Task: estimate the PET-MAD-S 1.6+D3(BJ) (machine-learned potential) result for a 2D slab of 2H-tin disulfide (space group #164) (thickness 1 layer).
Answer: cleavage energy 0.29 J/m²